compound, space group, case, functional, remark, result
*CH3OH → *CH3O + *H on Mo(321) predosed with bromine to 6.3 atoms nm⁻², -, periodic surface cell of 1.11 square nanometres, optB88-vdW//rev-vdW-DF2, the same calculation in rev-vdW-DF2 missed its lab check on clean surfaces' barriers; any barrier to entering the layer is left out, energy of the transition state relative to the gas-phase reactant -0.46 eV
reaction Rh(CH2CHCHCH2)(Cp)* → Rh(cyclo[CCHCHCHCH])(CH2CHCHCH2)* + H* on Rh(211), -, -, harmonic transition-state theory on rev-vdW-DF2, "this method missed its lab check on barriers; an adsorbate's ring lies on the surface, and has nearly left its metal", "log10 of the backward rate constant in s⁻¹ (300 °C, per site at unit coverages) 0.0"
solid Fe(C7H9O)(C5H5) (C7H9O has SMILES CC(O)c1cc[cH-]c1), -, "molecular crystal, space group I41cd, 8 formula units per primitive cell", r2SCAN+rVV10//rev-vdW-DF2, the same calculation in rev-vdW-DF2 missed its lab check on differences between like compounds, static sublimation energy (no vibrations) 117.4 kJ/mol; sublimation enthalpy at 298 K (estimated as the static energy minus 2RT) 112.4 kJ/mol
amorphous In-Ga-Zn oxide (In:Ga:Zn = 2:3:1), -, "Ga atom (bonded to 5 O; 3.93 Å from the defect) at interstitial H (charge -1; as a hydroxyl; nearest metals Ga at 2.5 Å, In at 2.7 Å, Ga at 2.9 Å, In at 2.9 Å and Ga at 3.1 Å)", r²SCAN, "not checked against measurements; a learned potential made the glass; metals trap two of the electrons, and in HSE06 such forms are almost never as stable as charge +1; without the cell's charged background, about 0.2 eV higher per unit of positive charge; with the core hole its sign may differ", initial-state Ga 1s binding-energy shift (relative to its element's mean in the defect-free film) 0.09 eV; initial-state Ga 1s binding-energy shift (relative to the same atom without the defect) -0.03 eV
amorphous In-Zn oxide (In:Zn = 1:2), -, "O atom (neighbours Zn at 1.91 Å (which has 3 O), Zn at 2.00 Å (5 O), Zn at 2.04 Å (4 O), Zn at 2.20 Å (5 O); 2.49 Å from the defect) at an O vacancy holding one H (charge +1; as H on metal; the missing O was bonded to 4 Zn; nearest metals Zn at 1.8 Å, Zn at 1.8 Å, Zn at 2.0 Å, Zn at 2.4 Å and Zn at 3.1 Å)", r2SCAN ΔSCF, "not checked against measurements; a learned potential made the glass; without the cell's charged background, about 0.2 eV higher per unit of positive charge", core-level O 1s binding-energy shift (relative to its element's mean in the defect-free film) 0.23 eV
o-HfO2, #29, "lanthanum incorporated on the hafnium sublattice neighboring silicon incorporated on the hafnium sublattice, charge 0, spin 1/2, about C1 symmetry, nucleus: Hf with 7 O at 2.06 to 2.20 Å, 2.14 Å from the atom with the most spin", DD-PBE0 on HSE06 geometries, "a lower, rearranged state exists; the electron may be partly the host's own", net spin on the atom (in its Voronoi cell) -0.008 electrons
(101) surface of α-cristobalite SiO2 with 4.9 Q³ silanols/nm², -, "band of the O-H stretch of weakly hydrogen-bonded OH bonded to Si (the lower in wavenumber of 2 such; one mode per cell) at the reacting site before the step Ga-O-H* + HfCl4 → Ga-O-HfCl3* + HCl (earlier: GaMe3 binds at O-H and loses Me as CH4, then H2O replaces the grafted group's Me with OH, releasing CH4 (twice)), slab model with a cell area of 1.6 nm²", rev-vdW-DF2, such values missed their lab check in r2SCAN+rVV10, harmonic wavenumber 3553 cm-1
ordered Sc0.125Al0.875N, #8, "interstitial manganese atom, ordered alloy", r²SCAN, -, Bader charge of the Mn atom (defect charge +4) 1.52 e; Bader charge of the Mn atom (defect charge +3) 1.19 e; Bader charge of the Mn atom (defect charge +2) 0.83 e; Bader charge of the Mn atom (defect charge +1) 0.47 e; Bader charge of the Mn atom (defect charge -1) -0.49 e